Calculated properties

Compound	Space group	Case	Theory	Result	expt.
Bi<sub>2</sub>FeSe<sub>4</sub>	C2/m, monoclinic	-	r²SCAN	ρ 7.07 g/cm3; ΔE vs. competing phases 54 meV per atom; atomisation energy per atom 3.13 eV/atom	-
NaNiBO<sub>3</sub>	P2<sub>1</sub>3, cubic	-	r2SCAN+U	ρ 3.48 g/cm3; ΔE vs. competing phases 66 meV per atom	-
NaMgF3	P4/mbm	-	r²SCAN	ρ 3.06 g/cm3; ΔE vs. competing phases 20 meV per atom; atomisation energy per atom 4.58 eV/atom	NaMgF3 (neighborite, Pnma): density 3.03 g/cm³ (measured specific gravity)
Li<sub>2</sub>AlCrO<sub>4</sub>	Pc, monoclinic	-	r2SCAN+U	ρ 3.83 g/cm3; ΔE vs. competing phases 42 meV per atom	-
CsW2O6	Fd-3m	-	r²SCAN	ρ 7.18 g/cm3; ΔE vs. competing phases 28 meV per atom; atomisation energy per atom 6.09 eV/atom; DOS(E<sub>F</sub>) 0.49 per eV per atom	-
RbNaBe<sub>2</sub>O<sub>3</sub>	Pna2<sub>1</sub>, orthorhombic	-	r2SCAN+rVV10	ρ 3.09 g/cm3; ΔE vs. competing phases 24 meV per atom; atomisation energy per atom 4.93 eV/atom	-
Ba<sub>2</sub>CaGa<sub>2</sub>Al<sub>2</sub>	Immm, orthorhombic	-	r²SCAN	ρ 3.83 g/cm3; ΔE vs. competing phases 65 meV per atom; atomisation energy per atom 3.09 eV/atom; DOS(E<sub>F</sub>) 0.70 per eV per atom	-
KBaBi	F-43m, cubic	-	vdW-DF-cx	ρ 4.51 g/cm3	-
RbNaSe<sub>3</sub>	Cmc2<sub>1</sub>, orthorhombic	without spin polarization	r2SCAN+rVV10	ρ 3.92 g/cm3; atomisation energy per atom 2.88 eV/atom	-
hexagonal perovskite RbCoCl3	P63/mmc	-	r2SCAN+U	ρ 3.24 g/cm3; ΔE vs. competing phases -2 meV per atom	-
Ba<sub>2</sub>MnTaO<sub>6</sub>	I4/mmm, tetragonal	-	GGA-PBE	ρ 7.31 g/cm3; atomisation energy per atom 6.14 eV/atom	-
ZrPtSn	P-62m	-	r²SCAN	ρ 11.25 g/cm3; ΔE vs. competing phases 265 meV per atom; atomisation energy per atom 5.77 eV/atom; DOS(E<sub>F</sub>) 0.24 per eV per atom	-
WRe<sub>2</sub>B	Cmcm, orthorhombic	-	GGA-PBE	ρ 18.43 g/cm3; ΔE vs. competing phases -30 meV per atom; atomisation energy per atom 7.82 eV/atom; DOS(E<sub>F</sub>) 0.44 per eV per atom	-
KAgTe	P63/mmc	-	r2SCAN+rVV10	ρ 4.95 g/cm3; atomisation energy per atom 2.94 eV/atom	-
RbAgCl<sub>2</sub>	Pa-3, cubic	-	r²SCAN	ρ 3.42 g/cm3; ΔE vs. competing phases 60 meV per atom; atomisation energy per atom 2.94 eV/atom	-
RbI2Br	Pnma	-	r2SCAN+rVV10	ρ 4.45 g/cm3; ΔE vs. competing phases -9 meV per atom; atomisation energy per atom 2.31 eV/atom	-
indium antimonate	Cmmm, orthorhombic	-	r²SCAN	ρ 6.76 g/cm3; ΔE vs. competing phases 24 meV per atom; atomisation energy per atom 4.42 eV/atom	InSbO4 (monoclinic): density 6.89 g/cm³
lithium orthogermanate	Cmcm, orthorhombic	-	GGA-PBEsol	ρ 3.17 g/cm3	-
KRe<sub>3</sub>O<sub>2</sub>N<sub>4</sub>	Amm2, orthorhombic	-	r2SCAN+rVV10	ρ 8.11 g/cm3; ΔE vs. competing phases -1 meV per atom; atomisation energy per atom 5.74 eV/atom	-
strontium chromium rhenium oxide	I4/m, tetragonal	-	r2SCAN+U	ρ 7.09 g/cm3; DOS(E<sub>F</sub>) 0.27 per eV per atom	-
MnCo<sub>2</sub>B	Cmcm, orthorhombic	-	r²SCAN	ρ 7.80 g/cm3; ΔE vs. competing phases 21 meV per atom; atomisation energy per atom 4.98 eV/atom; DOS(E<sub>F</sub>) 0.45 per eV per atom	-
Ba<sub>6</sub>Ni<sub>3</sub>N	P-3m1, trigonal	-	r²SCAN	ρ 4.57 g/cm3; atomisation energy per atom 3.24 eV/atom	-
Li<sub>2</sub>BaTiO<sub>4</sub>	Ama2, orthorhombic	-	r²SCAN	ρ 4.11 g/cm3; ΔE vs. competing phases 36 meV per atom; atomisation energy per atom 5.52 eV/atom	-
HgGeF6	R-3	-	r2SCAN+rVV10	ρ 6.25 g/cm3; atomisation energy per atom 3.58 eV/atom	-